First-principles data

Task: estimate the OFR2 result for GeHg2P4Pb in I-4.
Answer: V/N 24.4 Å3/atom

Q: What does r2SCAN+D3(BJ) give for HfSnTiSe6 in Cm?
A: The V/N is 25.2 Å3/atom.

Q: What does GGA-PBEsol give for Ta5V in Cmmm?
A: The V/N is 16.9 Å3/atom.

Q: What does MACE-MPA-0+D3(BJ) (machine-learned potential) give for CsKSe4TaTl in I222?
A: The V/N is 33.0 Å3/atom.

Q: What does PET-OMat-S (machine-learned potential) give for Al3AsSb2 in Imm2 (at 3 GPa)?
A: The V/N is 26.5 Å3/atom.

Task: estimate the r2SCAN+D4 result for As4Ga3In in Pmm2 (+0.5% equibiaxial strain in (010)).
Answer: V/N 24.0 Å3/atom

Q: What does MACE-MPA-0 (machine-learned potential) give for Mo3PtRh2 in P-6m2?
A: The V/N is 15.0 Å3/atom.

Q: What does GGA-PBEsol give for AlPSSe3 in P1?
A: The V/N is 24.6 Å3/atom.